| compound | space group | case | functional | surface energy per unit area [J/m²] |
|---|---|---|---|---|
| YNiAl$_2$(1 0 0) | Cmmm | t$_{film}$ = 10.4 Å | r²SCAN | 1.64 |